DFT results

r²SCAN predicts that an aluminum–nitrogen divacancy (V_Al–V_N) in wurtzite aluminium nitride in P63mc (net spin 0 μB at charge +2 and 1 μB at charge +1) (remark: the spin is unsure; may be a broken-symmetry spin state) has a configuration coordinate displacement ΔQ for the +2/+1 transition of 1.10 amu^½ Å and a maximum displacement of any atom between the q = +2 and q = +1 geometries of 0.10 Å.

r²SCAN predicts that a Ga atom (bonded to 4 O; to 5 O without the defect; 2.41 Å from the defect) at an O vacancy (charge +2; the missing O was bonded to 1 In, 1 Ga and 2 Zn; nearest metals Zn at 2.1 Å, Zn at 2.3 Å, In at 2.4 Å, Ga at 2.4 Å and Zn at 3.3 Å) in non-crystalline In–Ga–Zn oxide with [In]:[Ga]:[Zn] = 2:1:3 (remark: not checked against measurements; a learned potential made the glass; without the cell's charged background, about 0.2 eV higher per unit of positive charge; with the core hole its sign may differ) has a Ga 1s binding energy shift without final-state effects, relative to the Ga average in the defect-free film of 0.53 eV and an initial-state gallium 1s core-electron binding energy minus that of the same atom without the defect of 0.47 eV.

r²SCAN+rVV10 gives substitutional Si on the S site (Si_S) in CdI2-type hafnium(IV) sulfide (remark: this charge state isn't settled) a Si–S nearest-neighbour bond length for charge +4 of 2.15 Å, a Si off-site displacement, q = +4 of 1.98 Å, a Si–S nearest-neighbour bond length for charge +3 of 2.19 Å, a Si off-site displacement, q = +3 of 1.95 Å, a Si–Hf nearest-neighbour bond length for charge 0 of 2.73 Å and a Si off-site displacement, q = 0 of 0.31 Å.

RPBE predicts that Ti_Si at the Σ9 (221)[1-10] STGB in fluorite-structured CoSi2 (one solute atom per 1.27 nm²) (remark: not checked against measurements; the solute relaxes over 1 Å off that site) has a lowest segregation energy, referenced to a substitutional site in bulk CoSi2 (negative values favour segregation) of -1.22 eV.

RPBE ΔSCF on r²SCAN+rVV10 geometries predicts that a surface Co atom (bonded to H and 9 Co, and to Si of the adsorbate; 0.1 Å above the adsorbate-free surface's top heavy atom; one of 2 alike) beside the adsorbed product of the step SiH3(NiPr2) → SiH3* + NiPr2* on bare Co(0001) (coverage 1.19 per nm²) (remark: its lab check passed, but had no case like this; the product may have lower forms; about the mean of a spin-split line) has a Co 2p3/2 core-level shift with respect to the substrate line of -0.02 eV.

RPBE//r²SCAN+rVV10 gives the reaction TiCl3* → TiCl2* + Cl* (further dissociation; following TiCl4 → TiCl3* + Cl*; the grafted Ti is bonded to three Al of the surface) on bare Al(111) facet (1.10 nm² cell) (remark: not checked against measurements; a lower path may exist) an E_act, measured from the start of the reaction coordinate of 0.48 eV and a ΔE‡_rev of 0.03 eV.

PBEsol on HSE06 geometries gives substitutional Ir on the Hf site (Ir_Hf) in m-hafnium(IV) oxide (charge -2, spin 1/2, about C1 symmetry, nucleus: Hf with 7 O at 2.04 to 2.30 Å, 3.59 Å from the atom with the most spin) (remark: hardly checked against measurements for such a metal; this charge is never the stable one; the isotropic part lacks core polarization) an A_iso(¹⁷⁷Hf) of 20.8 MHz and a ¹⁷⁷Hf dipolar HFC A_dip (A∥ = A_iso + 2A_dip) of 1.71 MHz.

HSE predicts that an O atom (bonded to 1 H at 0.97 Å, 2 In at 2.30 to 2.32 Å and 1 Hf at 2.50 Å; bonded to the added H; 0.3 Å into the amorphous HfO2 from the interface) at interstitial H (charge +1; at the interface) in a stack of HfO2/In-terminated InP(001) (remark: one small model of the interface) has a ground-state IAO charge of O of -0.77 e.